Computed values

transition-state theory on r²SCAN+rVV10 gives the reaction MoO2(acac)2 → C10H13MoO6* + H* (by C-H scission; MoO2(acac)2 = bis(acetylacetonato)dioxomolybdenum) at a full inhibitor layer of acetylacetone (enol) (bound by Hacac → C5H7O2* + ½ H2; 3.3 per nm²) on clean Mo(110) (1.54 nm² supercell, gas pressure 10 Pa) (remark: not checked against measurements; a product has no bond to the surface, and might desorb; an unconfirmed saddle; with estimated vibrations) a log10 of the net rate per site in s⁻¹, ignoring competing reactions (150 °C) of -19.5, a log10 of the net rate per site in s⁻¹, ignoring competing reactions (250 °C) of -16.8 and a log10 of the net rate per site in s⁻¹, ignoring competing reactions (350 °C) of -14.9.

rev-vdW-DF2 gives Ta_5 cluster on an h-BN monolayer (most favorable adsorption geometry found, cluster unreacted with the surface) (remark: the same calculation in r2SCAN+rVV10 missed its lab check) a binding energy per atom against isolated adatoms (positive if bound) of 4.39 eV, an energy to detach one atom as an isolated adatom of 5.77 eV, an energy per atom relative to the bulk metal of 3.17 eV, a binding energy per atom against free atoms (positive if bound) of 5.08 eV and an energy to split into adsorbed clusters of 3 and 2 atoms of 5.53 eV.

ωB97M(2)//PBE0-D3(BJ) gives the gas-phase reaction GaMe2(OtBu) → GaMe(OtBu) + Me (remark: not checked against measurements) a bond dissociation enthalpy at 298 K of 314.7 kJ/mol.

hybrid DFT (HSE06) predicts that polar orthorhombic (Pca21) ZrO2 with C on 6.25% of the cation sites (cell and ions relaxed to zero stress, single Zr30C2O64 SQS cell) (remark: not checked against measurements) has a lattice constant a of 5.266 Å, a lattice constant b of 5.071 Å and a lattice constant c of 5.081 Å.

r²SCAN+rVV10 gives one Al atom on a free-standing octahedral (1T) HfSe2 monolayer missing one Se atom from the upper face and a nearest Se atom from the lower face (in its adsorbed configuration) a Bader charge of Al of 0.41 e, a shortest Al-Se distance of 2.50 Å and a shortest Al-Hf distance of 2.75 Å.

LDA on PBEsol geometries gives a-Ir80Si20 (melt-and-quench method) (remark: a learned potential made the glass) a density of states at the Fermi level of 0.83 states/(eV atom).

ωB97X-D3(BJ) predicts that gaseous GeH2(NMe2)2⁺ (doublet, cation of: bis(dimethylamino)germane) has a N-Ge-N angle of 107 degrees.

r²SCAN+rVV10 gives the reaction [CH3O3S]* + MoO2Cl2 → Cl* + [CH3O3S]MoO2Cl at a full inhibitor layer of methanesulfonic acid (bound by MeSO3H + OH* → CH3SO3* + H2O; 3.4 per nm²) on amorphous SiO2 with 4.1×10¹⁴ OH/cm² (A = 1.45 nm² per cell) (remark: an unconfirmed saddle; one patch of a glass that a learned potential made; the slab has a lower form) a Bader charge of the reacting Si atom at the transition state of 3.26 e, a Bader charge of the reacting O atom at the transition state of -1.39 e, a Bader charge of the reacting Mo atom at the transition state of 2.55 e and a Bader charge of the reacting Cl atom at the transition state of -0.68 e.

harmonic transition-state theory on r²SCAN+rVV10//rev-vdW-DF2 gives SiCl2(a) → SiCl(a) + Cl(a) on the Rh(111) facet (remark: the same calculation in rev-vdW-DF2 missed its lab check on barriers; the slab's lower magnetic state isn't used) a log10 of the forward rate constant in s⁻¹ (200 °C) of 11.3, a log10 of the forward rate constant in s⁻¹ (300 °C) of 11.6, a log10 of the forward rate constant in s⁻¹ (400 °C) of 11.8, a log10 of the backward rate constant in s⁻¹ (300 °C, per site at unit coverages) of 5.8 and a log10 of the reaction probability per collision from the gas (300 °C) of 0.0.

DFT (r2SCAN) predicts that an O atom (bonded to 2 Ga and 1 Zn; 3.72 Å from the defect) at an O vacancy (charge +2; the missing O was bonded to 1 In, 1 Ga and 1 Zn; nearest metals Ga at 2.0 Å, Zn at 2.1 Å, In at 2.3 Å, Ga at 2.6 Å and Ga at 3.3 Å) in amorphous InGaZnO4 with a low mass density of 5.53 g cm⁻³ (remark: not checked against measurements; a learned potential made the glass; includes a lasting rearrangement of the glass; without the cell's charged background, about 0.2 eV higher per unit of positive charge; with the core hole its sign may differ) has an initial-state O 1s binding-energy shift (relative to its element's mean in the defect-free film) of -0.24 eV and an initial-state O 1s binding-energy shift (relative to the same atom without the defect) of 0.12 eV.

scalar-relativistic LDA predicts that a pair of neutral Na and Sc atoms in vacuum (lowest state found, impact parameter b = 0, vs. Ecm) (remark: not checked against measurements) has a distance of closest approach (at 1 eV) of 2.012 Å, a distance of closest approach (at 3 eV) of 1.749 Å, a distance of closest approach (at 10 eV) of 1.445 Å, a distance of closest approach (at 30 eV) of 1.168 Å, a distance of closest approach (at 100 eV) of 0.853 Å and a distance of closest approach (at 300 eV) of 0.606 Å.

HSE06 on r²SCAN geometries predicts that an O atom (bonded to 3 In and 1 Ga; 2.24 Å from the defect) at interstitial H (charge +1; as a hydroxyl; nearest metals Ga at 2.4 Å, Zn at 2.6 Å, In at 2.7 Å, Ga at 2.8 Å and In at 2.9 Å) in amorphous oxide with a metal composition of In:Ga:Zn = 2:2:1 (remark: such values missed their lab check; a learned potential made the glass) has a quadrupole coupling C_Q of ¹⁷O of -2.93 MHz.

rev-vdW-DF2//r²SCAN+rVV10 predicts that the reaction Hf(HCOO)2* + HCOOH(g) → Hf(HCOO)3* + H* (on O) at a top Hf atom (originally bonded to 6 O) on clean (-111)-oriented slab of monoclinic HfO2 (surface area of 1.31 nm² per cell) (remark: not checked against measurements; a state may be metastable) has a reaction energy of the ligand's uptake of -1.57 eV.

CCSD(T)//ωB97X-D3(BJ) gives the gas-phase oxidative addition IrCp(CO) + H2O → IrHCp(OH)(CO) (remark: the same calculation in ωB97M-V missed its lab check on activation energies; strong spin-orbit coupling is left out; its basis overbinds saddles with such heavy atoms, so the barrier is probably too low) an activation enthalpy at 298 K (from separated reactants, singlet path) of -42.1 kJ/mol.

r²SCAN+rVV10 predicts that WF6 precursor or reactant on an unpassivated monoclinic HfO2(001) surface (coverage 0.95 per nm², reacted: split into WOF5 (with O from the surface, on Hf) and F (on Hf), 1 W-F bond opened) (remark: not checked against measurements; the surface is metastable, as it has a lower form; other products may be lower) has a reactive adsorption energy from the gas (negative if exothermic) of -4.08 eV.

DFT (r2SCAN) predicts that the Cl(C)–F(i) center in 4H-SiC [P6_3mc] (4H polytype, +2 charge state, C site with 4 Si neighbors at 1.89 Å) (remark: such values missed their lab check) has an initial-state C 1s binding-energy shift from the perfect crystal (one atom 3.7 Å from the defect's centre, the lower in value of 2 sorts there) of 0.60 eV and an initial-state C 1s binding-energy shift from the perfect crystal (mean over 2 atoms 3.7 Å from the defect's centre, the higher in value of 2 sorts there) of 0.86 eV.